DFT results

1. B2ClBr5 [Pm]: HSE06+BSE lowest direct exciton binding energy 2.904 eV, energy of the first bright exciton 3.650 eV
2. CeHI2 [R3m]: rVV10+SOC density of states within about 0.2 eV of the Fermi energy 1.570 states/eV per atom, largest single-site spin moment (m_max) 0.929 Bohr magnetons, magnitude of the largest atomic orbital magnetic moment 0.741 Bohr magnetons
3. Sb2O3 [P63mc]: DFT-PBEsol calculated density 7.166 g/cm^3, mean nearest-neighbour (NN) spacing 2.086 angstrom, unit-cell parameter a 7.407 angstrom, c-axis lattice parameter 5.688 angstrom, average distance from the Sb site to its first coordination shell 2.361 angstrom; vs experiment: Sb2O3 (phase not stated): density = 5670 kg/m³ (293 K)
4. Ag2Cu3 [R-3m], in the unit cell of Rh2Cu3: DFT-PBEsol elastic constant C33 348.4 GPa, elastic constant C44 52.56 GPa, polycrystalline Poisson's ratio ν (Hill average) 0.376, longitudinal sound velocity vl (polycrystalline) 5.357 km/s, polycrystalline shear wave velocity 2.385 km/s, Debye temperature (elastic) 346.1 K
5. Zn2GaPN4 [I-4]: DFT-HSE06 calculated smallest valence-to-conduction band gap at the same k-point 4.461 eV
6. Lu3Se2S [Immm], in the unit cell of Sc3Se2S: DFT-PBEsol density of states within about 0.2 eV of the Fermi energy 0.385 states/eV per atom
7. PbMgZnSe3 [P3m1], in the unit cell of PbCdZnSe3: DFT-HSE06 calculated smallest valence-to-conduction band gap at the same k-point 2.139 eV
8. TiMnCo6 [P4/mmm]: MACE-MPA-0 (machine-learned potential) lowest q = 0 optical phonon frequency ν_opt (minus sign if imaginary) 140.8 1/cm
9. Na2AgTlF6 [R3], at 5 GPa: DFT-PBEsol average volume per atom 13.6 A^3/atom
10. BeHg3S4 [P-43m], P = 2 GPa: DFT-r2SCAN effective mass of electrons 0.12 m₀
11. In4Al2P3Sb2As [R3]: vdW-DF2 formation energy per atom -0.25 eV per atom
12. C6H4F4Br2P2 [P-1]: HSE06+D3 calculated smallest valence-to-conduction band gap at the same k-point 3.888 eV